formula  symmetry  method  bulk modulus [GPa]
Ge$_{4}$Se$_{3}$S  Pm, #6  r2SCAN+D4  26